DFT results

When CH2C(O)NC* + O* → CHC(O)NC* + OH* on Ru(10-15) is calculated with harmonic transition-state theory on RPBE//rev-vdW-DF2, the log10 of the forward rate constant in s⁻¹ (200 °C, per site at unit coverages) is -5.5, the log10 of the forward rate constant in s⁻¹ (300 °C, per site at unit coverages) is -2.3, the log10 of the forward rate constant in s⁻¹ (400 °C, per site at unit coverages) is 0.0 and the log10 of the backward rate constant in s⁻¹ (300 °C, per site at unit coverages) is 4.3.
When the conversion of hexafluoroacetylacetonate and H2O2 to hexafluoroacetylacetone (enol) and OOH on rhodium (111) (all species adsorbed) (Hhfac: hexafluoroacetylacetone (enol), hfac: hexafluoroacetylacetonate) is calculated with harmonic transition-state theory on rev-vdW-DF2 (remark: this method missed its lab check on barriers; a lower minimum lies just before the saddle), the log10 of the forward rate constant in s⁻¹ (200 °C, per site at unit coverages) is 10.8, the log10 of the forward rate constant in s⁻¹ (300 °C, per site at unit coverages) is 10.9 and the log10 of the forward rate constant in s⁻¹ (400 °C, per site at unit coverages) is 10.9.
When the reaction Mo(CO)2* → Mo(CO)* + CO* on Mo(111) is calculated with harmonic transition-state theory on rev-vdW-DF2 (remark: this method missed its lab check on barriers; the saddle has no imaginary mode on a rigid slab), the log10 of the forward rate constant in s⁻¹ (200 °C) is 9.4, the log10 of the forward rate constant in s⁻¹ (300 °C) is 10.2, the log10 of the forward rate constant in s⁻¹ (400 °C) is 10.7 and the log10 of the backward rate constant in s⁻¹ (300 °C, per site at unit coverages) is 10.1.
We ran harmonic transition-state theory on RPBE//rev-vdW-DF2 on the reaction CHCHCHCHCH* → CHCHCHCH* + CH* on Si-terminated hexagonal MoSi2(10-11) and found that its log10 of the forward rate constant in s⁻¹ (200 °C) is 1.2, its log10 of the forward rate constant in s⁻¹ (300 °C) is 3.2, its log10 of the forward rate constant in s⁻¹ (400 °C) is 4.6 and its log10 of the backward rate constant in s⁻¹ (300 °C, per site at unit coverages) is 4.5.
When *IrF6 → *IrF5 + *F on NH*-precovered Ir(111), 3.9 NH* nm⁻² (1.03 nm² surface supercell) is calculated with harmonic transition-state theory on rev-vdW-DF2 (remark: this method missed its lab check on clean surfaces' barriers; the layer has a lower arrangement that the search missed; the barrier may be far too high, as the path may not begin at the reactant's lowest pose; the search may have missed a lower arrangement of the layer; may be too fast, as any rise to the separated fragments isn't counted), the log10 of the forward rate constant in s⁻¹ (200 °C) is 8.0, the log10 of the forward rate constant in s⁻¹ (300 °C) is 8.8, the log10 of the forward rate constant in s⁻¹ (400 °C) is 9.3 and the log10 of the reaction probability per collision from the gas (300 °C, if the layer doesn't block it) is 0.0.
When SiI2N(CH3)2* → SiIN(CH3)2* + I* on the Si-terminated C54-TiSi2(111) surface is calculated with harmonic transition-state theory on RPBE//rev-vdW-DF2, the log10 of the forward rate constant in s⁻¹ (200 °C) is 9.6, the log10 of the forward rate constant in s⁻¹ (300 °C) is 10.2, the log10 of the forward rate constant in s⁻¹ (400 °C) is 10.6 and the log10 of the backward rate constant in s⁻¹ (300 °C, per site at unit coverages) is 8.3.